Computed values

Compound, Symmetry, System, Functional, Remark, Result
chlorine incorporated in place of oxygen in an amorphous InGaZnO4 network quenched at 270 kelvin per picosecond, -, "at an O site originally bonded to Ga at 1.90 Å, Ga at 2.04 Å, In at 2.12 Å, In at 2.30 Å, Fermi level at the conduction band minimum, against ½Cl2 and ½O2", HISS, a learned potential made the glass; not checked against measurements; one site in one model; includes a lasting rearrangement of the glass, formation energy (charge +1) 2.66 eV
MoSi2, I4/mmm, "freestanding [110]-oriented nanowire, 0.47 nm in diameter,, 6 atoms per repeat, as Mo2Si4", RPBE on rescaled r²SCAN geometries, this method missed its lab check on elements' work functions; partly reconstructed from the ideal cut, work function 4.39 eV
gaseous TMDSO, -, "name: 1,1,3,3-tetramethyldisiloxane", r²SCAN-D4//ωB97X-D3(BJ), -, adiabatic ionization energy 9.09 eV
amorphous oxide of In and Zn in the atomic ratio 1:2, -, "Zn atom (neighbours O at 1.88, 2.00 and 2.01 Å; H at 1.65 Å; nearest metal Zn at 2.70 Å; 1.65 Å from the defect) at interstitial H (charge -1; as H on metal; nearest metals Zn at 1.6 Å, In at 1.9 Å, Zn at 2.7 Å, Zn at 2.8 Å and Zn at 2.8 Å)", r²SCAN ΔSCF, "not checked against measurements; a learned potential made the glass; the structure isn't a minimum in HSE06; usually not the lowest form at this charge; without the cell's charged background, about 0.2 eV higher per unit of positive charge", core-level Zn 2p binding-energy shift (relative to its element's mean in the defect-free film) 0.29 eV
"Al0.75Sc0.25N in the flat-layer P6_3/mmc-type hexagonal structure (planarity imposed), 16.7% of cation sites occupied by Ga", -, "clamped to the wurtzite phase's (0001) plane at -2% biaxial strain, one quasi-random Al28Sc12Ga8N48 cell", DFT-r2SCAN, not checked against measurements, energy relative to the wurtzite film 488.2 meV per formula unit
atomic oxygen on the ruthenium (0001) surface with all fcc hollow sites occupied by hydrogen, -, coverage 0.99 per nm², r²SCAN+rVV10, "at best metastable, as a reacted form is lower in r2SCAN+rVV10; a bond of the surface opens", deformation energy of the surface 1.63 eV; interaction energy of the deformed adsorbate and surface -5.49 eV; nonlocal dispersion term of the adsorption energy -0.12 eV; zero-point energy change on adsorption 0.08 eV; highest harmonic wavenumber of the adsorbate 527 cm-1
diamond-cubic Ge, -, "gold at an interstitial site (Au_i), charge +1, no free-carrier scattering, 1e20 defects/cm³", r²SCAN + T-matrix and Boltzmann transport, "this method missed its lab check on dopants that give free carriers; rough, as an atom is too loosely held to be harmonic", "lattice thermal conductivity at 300 K (with only the defect's force-constant change, as if it had no mass) 33.3 W/(m K)"
α-cristobalite SiO2(101) with 4.9 single silanols per nm², -, "O atom (in a molecule with no bond to the surface; bonded to C and Si; one of 2 alike) of intact adsorbed (3-aminopropyl)triethoxysilane, coverage 0.61 per nm²", PBEsol ΔSCF on r²SCAN+rVV10 geometries, "its lab check passed, but had no case like this", "core-level O 1s binding energy (from the vacuum level of the adsorbate-free surface, calibrated to one measured line) 537.52 eV; core-level O 1s binding-energy shift (relative to the substrate's own line) -0.42 eV"
the reaction CH3C(N)NCHO* + O* → CH3C(N)NCO* + OH* on Cu(111), -, -, harmonic transition-state theory on r²SCAN+rVV10//rev-vdW-DF2, the same calculation in rev-vdW-DF2 missed its lab check on barriers, "log10 of the forward rate constant in s⁻¹ (200 °C, per site at unit coverages) -0.6; log10 of the forward rate constant in s⁻¹ (300 °C, per site at unit coverages) 1.8; log10 of the forward rate constant in s⁻¹ (400 °C, per site at unit coverages) 3.5; log10 of the backward rate constant in s⁻¹ (300 °C, per site at unit coverages) 0.5"
scandium and fluorine co-doped monoclinic Hf0.5Zr0.5O2 (P21/c) with cation-site and anion-site dopant fractions of 6.25% and 3.12% respectively, -, "stress-free, one quasi-random Hf15Zr15Sc2O62F2 cell", HSE06 on r²SCAN+rVV10 geometries, not checked against measurements, highest filled level relative to the polar Pca21 phase's (aligned at the anions) 0.00 eV; lowest empty level relative to the polar Pca21 phase's (aligned at the anions) -0.25 eV
amorphous In-Ga-Zn oxide (In:Ga:Zn = 5:1:3), -, "O atom (bonded to 3 In; to 2 In and 1 Ga without the defect; 2.79 Å from the defect) at an O vacancy holding one H (charge -1; as H on metal; the missing O was bonded to 3 In and 1 Zn; nearest metals In at 1.7 Å, Zn at 2.1 Å, In at 2.5 Å, In at 2.6 Å and In at 3.4 Å)", DFT-r2SCAN, "such values missed their lab check; a learned potential made the glass; it may ionize in a larger cell; metals trap two of the electrons, and in HSE06 such forms are almost never as stable as charge +1", quadrupole coupling C_Q of ¹⁷O 5.90 MHz; field-gradient asymmetry η 0.38
rhombohedral YOF, -, "yttrium-site molybdenum (MoY), with the pure elements as reservoirs", DFT-HSE06, a hybrid suits this metal reservoir poorly; not checked against measurements, formation energy with Fermi level at valence band top (charge -1) 12.24 eV; formation energy with Fermi level at valence band top (charge -2) 17.70 eV; formation energy with Fermi level at valence band top (charge -3) 24.31 eV
SiH2 adsorbate on the silicon-terminated (111) face of TiSi2 in the C54 structure, -, -, optB88-vdW//rev-vdW-DF2, the same calculation in rev-vdW-DF2 missed its lab check, formation energy (against SiH4(g) and H2(g)) -0.24 eV
reaction SiClF3* → SiClF2* + F* on Ru/Si-terminated CsCl-type RuSi(110), -, -, rev-vdW-DF2, the saddle is mainly another motion than the bond's breaking, F-Si distance in the transition state (breaking bond) 1.66 Å; magnitude of the transition state's imaginary frequency (rigid slab) 98 cm-1; net Bader charge on the adsorbate in the transition state -0.43 e; zero-point correction to the forward barrier -0.04 eV
formation of SiCl* and iPr-amd* from SiClN(C(CH3)(NCH(CH3)2))(CH(CH3)2)* on the CoSi2(110) surface terminated by Co and Si atoms, -, "iPr-amd: N,N'-diisopropylacetamidinate", harmonic transition-state theory on rev-vdW-DF2, "this method missed its lab check on barriers; no saddle, as the path falls straight to the products", "log10 of the forward rate constant in s⁻¹ (200 °C) 9.9; log10 of the forward rate constant in s⁻¹ (300 °C) 10.4; log10 of the forward rate constant in s⁻¹ (400 °C) 10.7; log10 of the backward rate constant in s⁻¹ (300 °C, per site at unit coverages) 3.9"
Pt5Ba, P6/mmm, r2SCAN structure, DFT-HSE06, -, "product ρλ of resistivity and mean free path (constant mean free path, along a) 17.6 ×10⁻¹⁶ Ω m²; product ρλ of resistivity and mean free path (constant mean free path, along c) 9.97 ×10⁻¹⁶ Ω m²; product ρλ of resistivity and mean free path (constant mean free path, from the conductivity's mean over directions) 14.0 ×10⁻¹⁶ Ω m²"